Simulation summary

formula & space group & system & functional & remark & work function [eV] \\
\hline
(110)-oriented ordered Ta₀.₆₂₅Nb₀.₃₇₅ surface & P4/mmm & 4.6 Å thick layer & PBEsol & - & 4.61 \\
(110)-oriented Ti₄MoNi surface & P4/mmm & 8.7 Å thick layer & WC & - & 3.83 \\
gold(II) fluoride (AuF₂) & Cmce & two-dimensional (2D) nanosheet, 4 layers thick & HSE06+D3(BJ) & doubtful & 6.32 \\
Ti8C2N3 & C2/m & (110) surface, 15.3 Å film & vdW-DF3-opt1 & - & 3.58 \\
Ca3InO & P63/mmc & (11-20) surface, 6.8 Å film & r²SCAN & - & 3.31 \\
(100)-oriented Ga₃AlBAs₅ surface & Imm2 & 5.8 Å thick layer & PBEsol & doubtful & 4.97 \\
(110)-oriented Heusler TiPd₂Al surface & - & 19.7 Å thick layer & PBEsol & - & 4.36 \\
(010)-oriented Ti₂AgAl₃ surface & Cmmm & 12.4 Å thick layer & v2-sregTM & - & 4.21 \\
PtPd8 & I4/mmm & (001) surface, 7.8 Å film & HSE06 & - & 5.22 \\
Zr4NiBi2 & I4/mcm & (101) surface, 9.2 Å film & r2SCAN+rVV10 & - & 3.53 \\
(101̄1)-oriented V₆Fe₇ surface & R3̄m & 7.8 Å thick layer & r²SCAN & doubtful & 4.04 \\
(110)-oriented GaSn₂Sb surface & I4̄2d & 11.2 Å thick layer & MS-B86bl & - & 4.14 \\